Computed values

Compound	Space group	Case	Functional	Remark	Result
Zr₂C	-	slab model of the (001) surface, ca. 9 Å thick, outermost zirconium exchanged for titanium	DFT-PBEsol	-	workfunction 3.76 eV
SrPtCuAl5	Imm2	(010) surface, 10.9 Å film	DFT-r2SCAN	-	N(E) within ~0.2 eV of E_F 0.351 states/eV per atom
(010)-oriented LiP surface	P2₁/c, no. 14	4.9 Å thick layer	DFT-HSE06	doubtful: it includes the strain energy of another functional's geometry	surface energy σ 0.62 J m-2
TaAg	Pm3̄m, no. 221	-	DFT-r2SCAN	-	atomic volume 17.6 Å³ per atom
HfZr₃O₈	C222, no. 21	neutral vacant O site (Va_{O}) (site 3 of 3), 36-atom supercell, referenced to the pure elements	MACE-MPA-0 (machine-learned potential)	-	E_f 5.83 eV
Ti₅Fe₄Ga	P4/mmm, no. 123	-	DFT (LDA)	-	N(E) within ~0.2 eV of E_F 0.657 states/eV per atom
TiCr₆P₄	P6̄m2, no. 187	neutral interstitial H atom (Hᵢ), periodic cell with 33 atoms	DFT-PBEsol	-	largest displacement of a host atom 0.041 angstrom
(001)-oriented monoclinic Y₂O₃ surface	-	14.0 Å thick layer	DFT-HSE06	-	mean nearest-neighbour (NN) spacing 2.188 angstrom; distance between the top and bottom atomic planes of the slab 12.95 angstrom; smallest interatomic separation 2.017 angstrom
SrOsO3	C2/m	(001) surface, 8.2 Å film	r²SCAN+rVV10	-	EA 4.07 eV
Ti₂MoSi₂	P4/mbm, no. 127	Cr on the Mo site (Cr_{Mo}), substituted fraction x = 1/6	DFT-HSE06	-	N(E) within ~0.4 eV of E_F 0.324 states/eV per atom
Sb₂SeTe₂	Pnma, no. 62	As on the Se site (As_{Se}), substituted fraction x = 1/8	DFT-PBEsol	doubtful: the moment doesn't fit the electron count, so bands are partly filled on this k-mesh	calculated E_LUMO − E_HOMO 0.000 eV
Ti₅Pt₃	Cmmm, no. 65	Pd on the Pt site (Pd_{Pt}) (next to 4 Pt and 8 Ti), substituted fraction x = 1/12	DFT-r2SCAN	-	N(E) within ~0.4 eV of E_F 1.166 states/eV per atom